Calculated properties

crystal, space group, case, functional, result
oxammite ((NH4)2C2O4·H2O), -, -, r²SCAN+rVV10, "r.m.s. amplitude of vibration of carbon parallel to the a axis at 298 K 0.107 Å; rms vibrational amplitude of C in the b direction at 298 K 0.122 Å; root mean square atomic displacement (C, ∥ c, 298 K) 0.141 Å; r.m.s. amplitude of vibration of hydrogen parallel to the a axis at 298 K 0.178 Å; rms vibrational amplitude of H in the b direction at 298 K 0.180 Å; root mean square atomic displacement (H, ∥ c, 298 K) 0.191 Å"
Ag2 O4 Si1 Zn1, Pc, -, GW (G0W0@r²SCAN), calculated electronic band gap 2.91 eV
Au1 Cu6 Ga2, Immm, -, r2SCAN, Vzz at the Au nucleus 20.0 ×10²¹ V/m²; ηQ(Au) 0.21; magnitude of e²qQ/h at the Au site 264 MHz; frequency of the uppermost Au NQR line 133 MHz
Au1 Ba2 In1 O4, P4/mmm, hole carriers, HSE06+SOC, thermopower S with 1e+19 carriers/cm³ at room temperature 320 uV/K; thermopower S with 1e+20 carriers/cm³ at room temperature 124 uV/K; thermopower S with 1e+21 carriers/cm³ at room temperature 41 uV/K